DFT results

When the reaction Ge-H* + PH2(tBu) → Ge-tBu* + PH3 (PH2(tBu) = (tert-butyl)phosphine) on Ge(100)-(2×1), with one H on each dimer atom (1.28 nm² cell, gas at 10 Pa) is calculated with transition-state theory on r2SCAN+rVV10 (remark: this method missed its lab check on sticking probabilities; from a constrained structure, not a true saddle; with estimated vibrations), the log10 of the net rate per site in s⁻¹, ignoring competing reactions (150 °C) is -21.0, the log10 of the net rate per site in s⁻¹, ignoring competing reactions (250 °C) is -17.0, the log10 of the net rate per site in s⁻¹, ignoring competing reactions (350 °C) is -14.3 and the log10 of the net rate per site in s⁻¹, ignoring competing reactions (450 °C) is -12.3.

When the reaction O-H* + MoO2Cl2 → O-MoO2Cl* + HCl at a full inhibitor layer of pyridine (bound by pyridine → C5H4N* + H*; 2.0 per nm²) on native oxide of molybdenum, modeled as amorphous MoO3 with 4.1 OH per nm² (1.46 nm² cell, gas at 10 Pa) is calculated with transition-state theory on rev-vdW-DF2//r2SCAN+rVV10 (remark: not checked against measurements; a structure isn't fully relaxed; from a constrained structure, not a true saddle; its electronic state is in doubt; one patch of a glass that a learned potential made; with estimated vibrations), the log10 of the net rate per site in s⁻¹, ignoring competing reactions (250 °C) is 4.2, the log10 of the net rate per site in s⁻¹, ignoring competing reactions (400 °C) is 4.1 and the log10 of the net rate per site in s⁻¹, ignoring competing reactions (550 °C) is 4.0.

We ran transition-state theory on optB88-vdW//r2SCAN+rVV10 on the reaction Ru(acac)2(CO)2 → Ru(acac)2(CO)* + CO* (Ru(acac)2(CO)2 = bis(acetylacetonato)dicarbonylruthenium) at a full inhibitor layer of bis(dimethylamino)dimethylsilane (bound by SiMe2(NMe2)2 → SiC6H17N2* + ½ H2; 1.9 per nm²) on bare (0001) face of ruthenium (1.57 nm² cell, gas at 10 Pa) (remark: not checked against measurements; from a constrained structure, not a true saddle; the inhibitors move aside, over an unknown barrier; the top may be a constrained point on the way into the layer; the top may be too high; with estimated vibrations) and found that its log10 of the net rate per site in s⁻¹, ignoring competing reactions (150 °C) is -14.8, its log10 of the net rate per site in s⁻¹, ignoring competing reactions (250 °C) is -12.6 and its log10 of the net rate per site in s⁻¹, ignoring competing reactions (350 °C) is -12.5.

We ran transition-state theory on r2SCAN+rVV10 on the reaction CoCp2 → Co(C5H5)* + C5H5* (CoCp2 = bis(cyclopentadienyl)cobalt) at a full inhibitor layer of aniline (bound by aniline → C6H6N* + ½ H2; 2.0 per nm²), less one molecule per cell, on bare (0001) face of cobalt (1.47 nm² cell, gas at 10 Pa) (remark: not checked against measurements; from a constrained structure, not a true saddle; the top may be a constrained point on the way into the layer; with estimated vibrations) and found that its log10 of the net rate per site in s⁻¹, ignoring competing reactions (150 °C) is 3.7, its log10 of the net rate per site in s⁻¹, ignoring competing reactions (250 °C) is 2.9 and its log10 of the net rate per site in s⁻¹, ignoring competing reactions (350 °C) is 2.4.

We ran transition-state theory on rev-vdW-DF2//r2SCAN+rVV10 on the reaction Hf(NMe2)4 → HfC8H24N4(H)* (in which the surface's O-H bond parts, with what it took from the surface in brackets; Hf(NMe2)4 = tetrakis(dimethylamido)hafnium) at a full inhibitor layer of octylphosphonic acid (bound by OctPO3H2 + OH* → PC8H17O3* + H* + H2O; 5.0 per nm²) on amorphous HfO2 with 6.7 OH per nm² (1.19 nm² cell, gas at 10 Pa) (remark: not checked against measurements; from a constrained structure, not a true saddle; one patch of a glass that a learned potential made; the final products' energy is unknown; the reference layer relaxed to a lower form; with estimated vibrations) and found that its log10 of the net rate per site in s⁻¹, ignoring competing reactions (150 °C) is -127.1, its log10 of the net rate per site in s⁻¹, ignoring competing reactions (250 °C) is -103.9 and its log10 of the net rate per site in s⁻¹, ignoring competing reactions (350 °C) is -88.0.

When the reaction Mo(cht)(CO)2* + H2 → MoH(CO)2(cht·H)* (and then MoC9H10O2 leaves to the gas) on AlN(0001), with NH2 on three in four of the top Al atoms and NH3 on the rest, carrying the product of Mo(cht)(CO)3 → Mo(cht)(CO)2* + CO (1.00 nm² cell, gas at 10 Pa) is calculated with transition-state theory on ωB97M-V//r2SCAN+rVV10 (remark: not checked against measurements; an upper limit; the polar slab has an unscreened field), the log10 of the net rate per site in s⁻¹, ignoring competing reactions (150 °C) is -17.5, the log10 of the net rate per site in s⁻¹, ignoring competing reactions (250 °C) is -13.4, the log10 of the net rate per site in s⁻¹, ignoring competing reactions (350 °C) is -10.7 and the log10 of the net rate per site in s⁻¹, ignoring competing reactions (450 °C) is -8.7.

We ran transition-state theory on optB88-vdW//r2SCAN+rVV10 on the reaction MoO2(acac)2 → MoO(acac)2* + O* (MoO2(acac)2 = bis(acetylacetonato)dioxomolybdenum) at a full inhibitor layer of aniline (bound by aniline → C6H6N* + ½ H2; 2.7 per nm²) on bare (110) face of tungsten (1.48 nm² cell, gas at 10 Pa) (remark: not checked against measurements; a higher saddle may lie on the way; from a constrained structure, not a true saddle; the product can fall back, so it assumes a further step that takes 1 s; with estimated vibrations) and found that its log10 of the net rate per site in s⁻¹, ignoring competing reactions (150 °C) is -0.5, its log10 of the net rate per site in s⁻¹, ignoring competing reactions (250 °C) is -0.5 and its log10 of the net rate per site in s⁻¹, ignoring competing reactions (350 °C) is -0.5.

When the reaction Ru(C5H5)Et(CO)2* + H2 → RuH(C5H5)(CO)2* + C2H6 on amorphous Si3N4 with 4.3 NH2 and 4.3 NH per nm², carrying the product of RuCpEt(CO)2 → RuC9H10O2* (with new covalent bonds) (1.16 nm² cell, gas at 10 Pa) is calculated with transition-state theory on optB88-vdW//r2SCAN+rVV10 (remark: not checked against measurements; a higher saddle may lie on the way; an approximate top, which may be no true saddle; its edge-sharing tetrahedra may be unusually reactive; one patch of a glass that a learned potential made; the adsorbed and transition states count from slightly different forms of the surface; the reference surface relaxed to a lower form; the slab has a lower form; with estimated vibrations), the log10 of the net rate per site in s⁻¹, ignoring competing reactions (150 °C) is -18.5, the log10 of the net rate per site in s⁻¹, ignoring competing reactions (250 °C) is -14.5, the log10 of the net rate per site in s⁻¹, ignoring competing reactions (350 °C) is -11.8 and the log10 of the net rate per site in s⁻¹, ignoring competing reactions (450 °C) is -9.8.

When the reaction Ru(acac)2(CO)2 → C12H13O6Ru* + H* (by C-H scission, with the H going to the surface's N; Ru(acac)2(CO)2 = bis(acetylacetonato)dicarbonylruthenium) at a full inhibitor layer of aniline (bound by aniline → C6H6N* + ½ H2; 4.5 per nm²), less one molecule per cell, on bare TiN(100) (1.78 nm² cell, gas at 10 Pa) is calculated with transition-state theory on optB88-vdW//r2SCAN+rVV10 (remark: not checked against measurements; an unconfirmed saddle; the product can fall back, so it assumes a further step that takes 1 s; with estimated vibrations), the log10 of the net rate per site in s⁻¹, ignoring competing reactions (150 °C) is -28.0, the log10 of the net rate per site in s⁻¹, ignoring competing reactions (250 °C) is -26.2 and the log10 of the net rate per site in s⁻¹, ignoring competing reactions (350 °C) is -25.0.

We ran transition-state theory on rev-vdW-DF2//r2SCAN+rVV10 on the reaction Ru(acac)(CO)2* + H2 → RuH(CO)2* + Hacac on methylated amorphous SiO2 (a model of SiOCH), with 2.8 Si-CH3 and 1.4 OH per nm², carrying the product of O-H* + Ru(acac)2(CO)2 → O-Ru(acac)(CO)2* + Hacac (1.45 nm² cell, gas at 10 Pa) (remark: not checked against measurements; one patch of a glass that a learned potential made; the slab may have a lower form) and found that its log10 of the net rate per site in s⁻¹, ignoring competing reactions (150 °C) is -2.9, its log10 of the net rate per site in s⁻¹, ignoring competing reactions (250 °C) is -1.9, its log10 of the net rate per site in s⁻¹, ignoring competing reactions (350 °C) is -1.3 and its log10 of the net rate per site in s⁻¹, ignoring competing reactions (450 °C) is -0.8.

When the reaction Hf(OiPr)4 → Hf(OiPr)3* + OiPr* (Hf(OiPr)4 = tetraisopropoxohafnium) at a full inhibitor layer of acetic acid (bound by AcOH → C2H3O2* + ½ H2; 6.7 per nm²), less one molecule per cell, on bare Cu(111) (1.48 nm² cell, gas at 10 Pa) is calculated with transition-state theory on r2SCAN+rVV10 (remark: not checked against measurements; the inhibitors move aside, over an unknown barrier; the product can fall back, so it assumes a further step that takes 1 s; with estimated vibrations), the log10 of the net rate per site in s⁻¹, ignoring competing reactions (150 °C) is -14.0, the log10 of the net rate per site in s⁻¹, ignoring competing reactions (250 °C) is -14.3 and the log10 of the net rate per site in s⁻¹, ignoring competing reactions (350 °C) is -14.5.

We ran transition-state theory on r2SCAN+rVV10 on the reaction Ru(cymene)(chd) → C16H21Ru* + H* (by C-H scission; Ru(cymene)(chd) = (1,3-cyclohexadiene)(p-cymene)ruthenium) on bare (111) face of platinum (1.07 nm² cell, gas at 10 Pa) (remark: this method missed its lab check on sticking probabilities; a higher saddle may lie on the way; assumes that the H is carried off; crowded by its periodic images; its electronic state is in doubt; the adsorbed molecule has a nearly broken bond) and found that its log10 of the net rate per site in s⁻¹, ignoring competing reactions (150 °C) is 1.8, its log10 of the net rate per site in s⁻¹, ignoring competing reactions (250 °C) is 3.7, its log10 of the net rate per site in s⁻¹, ignoring competing reactions (350 °C) is 4.1 and its log10 of the net rate per site in s⁻¹, ignoring competing reactions (450 °C) is 4.0.

When the reaction O-H* + Ru(tmm)(CO)3 → O-Ru(CO)3(tmm·H)* (Ru(tmm)(CO)3 = tricarbonyl(trimethylenemethane)ruthenium) at a full inhibitor layer of (dimethylamino)trimethylsilane (bound by SiMe3(NMe2) + H* → SiC3H9* + C2H7N; 3.3 per nm²), less one molecule per cell, on Si0.5Ge0.5(100), with OH on each dimer's Si and H on its Ge, on alternate sides of the row (1.22 nm² cell, gas at 10 Pa) is calculated with transition-state theory on rev-vdW-DF2//r2SCAN+rVV10 (remark: not checked against measurements; one random arrangement of the alloy; the product can fall back, so it assumes a further step that takes 1 s; with estimated vibrations), the log10 of the net rate per site in s⁻¹, ignoring competing reactions (150 °C) is -16.7, the log10 of the net rate per site in s⁻¹, ignoring competing reactions (250 °C) is -16.3 and the log10 of the net rate per site in s⁻¹, ignoring competing reactions (350 °C) is -16.0.

We ran transition-state theory on HSE06-D3(BJ)//r2SCAN+rVV10 on the reaction Mo(CO)5* + H2 → Mo(CO)5(H2) (which leaves the surface) on wurtzite CoO(0001) with 5.7 bridging OH per nm² (a model of cobalt's native oxide), carrying the product of Mo(CO)6 → Mo(CO)5* + CO (1.40 nm² cell, gas at 10 Pa) (remark: not checked against measurements) and found that its log10 of the net rate per site in s⁻¹, ignoring competing reactions (150 °C) is -5.3, its log10 of the net rate per site in s⁻¹, ignoring competing reactions (250 °C) is -3.7, its log10 of the net rate per site in s⁻¹, ignoring competing reactions (350 °C) is -2.5 and its log10 of the net rate per site in s⁻¹, ignoring competing reactions (450 °C) is -1.7.

When the reaction O-H* + Ru(tmm)(CO)3 → O-Ru(CO)3(tmm·H)* (Ru(tmm)(CO)3 = tricarbonyl(trimethylenemethane)ruthenium) at a full inhibitor layer of aniline (bound by aniline + OH* → C6H6N* + H2O; 4.3 per nm²) on amorphous InGaZnO4 with 6.9 OH per 100 Å² of surface (1.16 nm² cell, gas at 10 Pa) is calculated with transition-state theory on optB88-vdW//r2SCAN+rVV10 (remark: not checked against measurements; from a constrained structure, not a true saddle; one patch of a glass that a learned potential made; the final products' energy is unknown; the slab has a lower form; with estimated vibrations), the log10 of the net rate per site in s⁻¹, ignoring competing reactions (150 °C) is -35.3, the log10 of the net rate per site in s⁻¹, ignoring competing reactions (250 °C) is -28.7 and the log10 of the net rate per site in s⁻¹, ignoring competing reactions (350 °C) is -24.2.

We ran transition-state theory on rev-vdW-DF2//r2SCAN+rVV10 on the reaction Ru(dmpd)* + H2 → RuH* + Hdmpd on amorphous Ta2O5 with 4.7 OH per nm², carrying the product of O-H* + Ru(dmpd)2 → O-Ru(dmpd)* + Hdmpd (1.27 nm² cell, gas at 10 Pa) (remark: not checked against measurements; one patch of a glass that a learned potential made; the precursor's own reaction is doubtful; the product can fall back, so it assumes a further step that takes 1 s; the reference surface relaxed to a lower form; the saddle covers only part of the step; the slab has a lower form) and found that its log10 of the net rate per site in s⁻¹, ignoring competing reactions (150 °C) is -10.4, its log10 of the net rate per site in s⁻¹, ignoring competing reactions (250 °C) is -10.6, its log10 of the net rate per site in s⁻¹, ignoring competing reactions (350 °C) is -10.7 and its log10 of the net rate per site in s⁻¹, ignoring competing reactions (450 °C) is -10.7.